Simulation summary

## elemental iron (Fe) (space group I4/mmm, #139), -1.6% [100] uniaxial strain
DFT (LDA) results
magnetic moment: 0.0 Bohr magnetons per atom
lab value: Fe (bct, I4/mmm): saturation moment per atom = 2.2 μB (40 K, 0.8 nm film on MgO(001), Au capped, polarised neutron reflection)

## LiAlS2 (space group P3m1)
PET-OMat-S (machine-learned potential) results
K0: 41 GPa

## Li₂AuCl₃ (space group P3̄m1, #164)
DFT-PBEsol results
formation energy: -1.1 eV atom⁻¹

## Ge5C3 (space group Pmm2)
PET-MAD-S 1.6 (machine-learned potential) results
lowest optical phonon frequency at Γ (imaginary shown as negative): 111.6 cm-1

## pyrochlore lutetium hafnate (space group Fd3̄m, #227)
DFT-PBEsol results
isotropic Poisson ratio (VRH): 0.268
longitudinal wave speed cL in a polycrystal: 5.680 km/s
polycrystalline transverse sound velocity: 3.199 km/s
Debye temperature from elastic wave velocities: 459.7 K

## Ga4AlP3As2 (space group Cm)
PET-OMAD-S (machine-learned potential) results
lowest optical phonon frequency at Γ (imaginary shown as negative): 67.32 cm-1

## CaMgMn₂Bi₄ (space group Pmm2, #25), at 2 GPa
DFT-PBEsol results
lattice parameter a: 4.400 Å
unit-cell parameter b: 4.403 Å
lattice parameter c: 9.844 Å
mass per unit volume: 8.795 g/cm^3
average nearest-neighbor distance ⟨dNN⟩: 2.948 Å
smallest first-neighbour distance of magnesium: 3.117 Å

## Ba2ZrSnO6 (space group P4/mmm)
DFT-PBE results
remark: doubtful
hole effective mass mh* harmonically averaged over directions: 1.248 m₀